Computed values

Task: estimate the PET-OMAD-S (machine-learned potential) result for Cu2CdSnTeS3 [Cm].
Answer: alloy formation enthalpy from the I-42m parent compounds Cu2CdSnTe4 and Cu2CdSnS4 19.44 meV/atom